Computed values

Cu5Zn2Ga2 [C2/m, monoclinic] by r2SCAN → mean Bader charge (Cu) -0.15 e, mean Bader charge (Zn) 0.21 e, mean Bader charge (Ga) 0.16 e
ordered Hf0.5Zr0.5B2 [P6/mmm, hexagonal] by r2SCAN → mean Bader charge (Hf) 1.71 e, mean Bader charge (Zr) 1.62 e, mean Bader charge (B) -0.83 e
K2NiCrSe4 [Fddd] by r2SCAN+rVV10 → mean Bader charge (K) 0.82 e, mean Bader charge (Ni) 0.41 e, mean Bader charge (Cr) 1.11 e, mean Bader charge (Se) -0.79 e
Cu2GeS3 [P31m] by r2SCAN → mean Bader charge (Cu) 0.56 e, mean Bader charge (Ge) 1.21 e, mean Bader charge (S) -0.78 e
K2NbOF5 [I4, tetragonal] by r2SCAN → mean Bader charge (K) 0.91 e, mean Bader charge (Nb) 2.98 e, mean Bader charge (O) -1.08 e, mean Bader charge (F) -0.74 e
Y6CoBr10 [P-1, triclinic] by r2SCAN+rVV10 → mean Bader charge (Y) 1.74 e, mean Bader charge (Co) -2.85 e, mean Bader charge (Br) -0.76 e
CuMnS2 [Pmma, orthorhombic] by r2SCAN → mean Bader charge (Cu) 0.55 e, mean Bader charge (Mn) 1.31 e, mean Bader charge (S) -0.93 e
BaSr3Ti4O12 [I4mm, tetragonal] by r2SCAN → mean Bader charge (Ba) 1.56 e, mean Bader charge (Sr) 1.64 e, mean Bader charge (Ti) 2.32 e, mean Bader charge (O) -1.31 e
Y3NbCo8 [R3m, rhombohedral] by r2SCAN → mean Bader charge (Y) 1.46 e, mean Bader charge (Nb) 0.83 e, mean Bader charge (Co) -0.65 e
Pt9Zn2Sb [P4/mmm, tetragonal] by r2SCAN → mean Bader charge (Pt) -0.30 e, mean Bader charge (Zn) 0.81 e, mean Bader charge (Sb) 1.07 e
Ba4HfNb9O18 [P4/mmm] by r2SCAN → mean Bader charge (Ba) 1.59 e, mean Bader charge (Hf) 2.66 e, mean Bader charge (Nb) 1.67 e, mean Bader charge (O) -1.34 e
Sc3Zn7Ga4 [C2/m] by r2SCAN → mean Bader charge (Sc) 1.52 e, mean Bader charge (Zn) -0.30 e, mean Bader charge (Ga) -0.61 e
cubic ScF3 by r2SCAN → mean Bader charge (Sc) 2.29 e, mean Bader charge (F) -0.76 e
GdPtP [P-6m2, hexagonal] by r2SCAN → mean Bader charge (Gd) 1.75 e, mean Bader charge (Pt) -1.06 e, mean Bader charge (P) -0.69 e
hexagonal ReB2 by r2SCAN → mean Bader charge (Re) 0.55 e, mean Bader charge (B) -0.27 e
Y3Ru3Al [Cmcm, orthorhombic] by r2SCAN → mean Bader charge (Y) 1.57 e, mean Bader charge (Ru) -1.94 e, mean Bader charge (Al) 1.11 e